Calculated properties

Q: What does r²SCAN give for Ca2Sn2As3P in C2?
A: The electronic contribution to the dielectric constant from r2SCAN is 9.32.

Task: estimate the r²SCAN result for CaMg2Rh in Pnma, #62.
Answer: B_0 57 GPa

Task: estimate the HSE06+D3 result for CuGa2AsTe2 in I-4m2.
Answer: heat of formation -0.35 eV per atom

Task: estimate the HSE06 result for BaLa3Sc4O11(OH) in Pm, #6.
Answer: theoretical minimum vertical gap between the valence and conduction bands 5.83 eV, mass density 5.63 g/cc and signed distance to the hull of all other phases (positive above) 39 meV per atom

Q: What does r²SCAN give for CuCrVS4 in Imma, #74?
A: The atomic volume is 17.1 A^3/atom.

Task: estimate the the study of a defect (r²SCAN, against HSE06's band edges) result for interstitial Cl in Ag2AlBS4 in I-4.
Answer: ΔE_f of the defect at midgap under optimal growth conditions for its formation 2.52 eV and interstitial formation energy at mid-gap (elemental reference) 1.20 eV

Q: What does r²SCAN give for Mo11NiSi24 in P1, #1?
A: The net magnetic moment μ is 0.00 Bohr magnetons per atom.

Q: What does r²SCAN give for Pr2Rh5B4 in Fmmm, #69?
A: The mass density is 8.99 g/cc, the signed distance to the hull of all other phases (positive above) is -19 meV per atom and the N(E_F) is 0.37 per eV per atom.

Q: What does r²SCAN+rVV10 give for LiGe3SbTe5 (0001) in R3m, #160 (remark: may be polar)?
A: The specific surface energy is 0.52 J/m².

Q: What does r²SCAN give for Ba2PtZn (0001) in P6_3/mmc, #194 (remark: on (0001), next to Ba, Pt and Zn)?
A: The DFT-r2SCAN reaction barrier for N2 dissociation from the adsorbed molecular precursor is 1.81 eV, the r2SCAN N2(g) dissociative chemisorption barrier is 1.36 eV, the N2 dissociated-state energy with the fragments next to each other (r2SCAN meta-GGA) is 0.07 eV and the DFT-r2SCAN transition-state energy for bond cleavage in N2 is 1.363 eV.

Task: estimate the r²SCAN result for the (301) surface of CaAg2Ga in Pnma.
Answer: vacuum work function 3.67 eV

Task: estimate the QSGW with the vertex result for BaIn2Te2S2 in Cccm, #66.
Answer: quasiparticle band gap from QSGW including vertex corrections 3.22 eV and E_g^dir (QSGW + vertex) 3.41 eV

Q: What does r²SCAN, against HSE06's band edges give for antimony replacing tellurium in TeSO4 in Cc, #9?
A: The donor ionisation energy (E_C − E_D) is 3.31 eV, the energy of the defect's acceptor level (E_VBM = 0) is 1.07 eV, the deepest defect transition level, from the nearer of the VBM and CBM is 1.07 eV, the defect luminescence band maximum is 2.11 eV and the classical barrier for nonradiative carrier capture is 1.10 eV.

Task: estimate the r²SCAN+rVV10 result for BiIn2Se4I in Pnma, #62.
Answer: mass density 6.19 g/cc, signed distance to the hull of all other phases (positive above) -1 meV per atom and cohesive energy of the solid 3.12 eV per atom

Task: estimate the r²SCAN result for LaCu4Al2 in I4/mmm, #139.
Answer: atomic volume 15.7 A^3/atom

Q: What does r²SCAN give for Y2Hf2O7 in Imm2, #44 (spin-unpolarized)?
A: The mass density is 7.57 g/cc and the cohesive energy of the solid is 7.53 eV per atom.

Q: What does r²SCAN give for Ba2VS4 in P2_1/m, #11?
A: The G is 15 GPa and the Young's modulus (Y) is 39 GPa.

Q: What does r²SCAN give for Zn3Se2S in Cc, #9?
A: The mass density is 4.94 g/cc, the signed distance to the hull of all other phases (positive above) is 5 meV per atom and the cohesive energy of the solid is 2.96 eV per atom.

Q: What does r²SCAN give for Sr4Ca11AgO16 in I4/mmm, #139?
A: The B_0 is 108 GPa.

Task: estimate the HSEsol result for MgCd2Te3 in Cc.
Answer: heat of formation -0.70 eV per atom

Q: What does r²SCAN give for Li4Pr3Ge4 in Immm?
A: The heat of formation is -0.75 eV per atom.

Task: estimate the evGW0 result for Na7Al2Sb5 in P21/m.
Answer: theoretical VBM–CBM gap 1.16 eV

Q: What does r²SCAN give for TiTaN (01-11) in P3m1, #156 (remark: on the TaN side of (01−11), O next to Ta, H to Ta and Ti)?
A: The H2O dissociated-state energy with the fragments next to each other (r2SCAN meta-GGA) is -2.72 eV.

Task: estimate the r²SCAN result for the (201) surface of Li3Cu8 in P-1.
Answer: vacuum work function 3.71 eV